Q: What does DFT (r2SCAN) give for a (101) slab of Ta₂S (space group Pbcm) (terminated by S (out of TaS₂) over Ta, Ta, half a layer of Ta₂S₂, Ta, TaS₂, Ta, Ta, TaS (out of TaS₂) and Ta)?
A: The tensile surface stress averaged over directions is 0.9 N/m.

Q: What does DFT (r2SCAN) give for a neutral Si vacancy in X2-Y2SiO5 (space group C2/c) (Si-rich)?
A: The change of net moment is 0.0 μB.

Task: estimate the r²SCAN+rVV10 with HSE06 band edges result for substitutional Nb on the W site in WMoS₄ (space group Cmm2) (defect formation energy minimized over growth conditions).
Answer: formation energy with Fermi level in mid gap -0.49 eV

Q: What does r²SCAN with HSE06 band edges give for an O vacancy defect in Y₂(CO₃)₃ (space group I2₁3) (at (0.48, 0, 0.25) on the 12b Wyckoff position)?
A: The transition level above valence band (-1/-2) is 6.99 eV and the transition level below conduction band (-1/-2) is 0.74 eV.

Q: What does DFT (r2SCAN) give for a (001) slab of Sc₅SiSe₅ (space group C2/m) (terminated by ScSe over ScSe and ScSi)?
A: The work function is 2.92 eV.

Task: estimate the DFT (r2SCAN) result for a (100) slab of SrSnSiO₅ (space group C2/c) (terminated by O over O and SrSnSiO).
Answer: filled surface states above valence top 0.47 eV, empty surface states below conduction bottom 0.63 eV and tensile surface stress averaged over directions 2.3 N/m

Task: estimate the DFT (r2SCAN) result for a (010) slab of BaZrSi₂O₇ (space group P2₁/c) (terminated by Zr over Ba, from the bulk band edges).
Answer: ionization energy 5.28 eV

Q: What does r²SCAN with HSE06 band edges give for O on F's site in CdPdF6 (space group R-3)?
A: The unpaired electrons (charge +1) is 2, the unpaired electrons (charge 0) is 1 and the unpaired electrons (charge -1) is 0.00.